CdPbSnSe3 (P3m1) by DFT-LDA (remark: doubtful: the gap is so narrow that the bands may be crossed or inverted) => calculated band gap 0.0 eV
KF (Fm3̄m) by GGA-PBEsol => calculated band gap 6.2 eV; vs experiment: band gap 10.7 eV (rocksalt)
Si₂GeSn (Pmm2), +1.5% biaxial strain in the (001) plane by PW91 => calculated band gap 0.0 eV
Ge₃Si (P3m1), -4.5% biaxial strain in the (0001) plane by PBE+D3(BJ) => calculated band gap 0.0 eV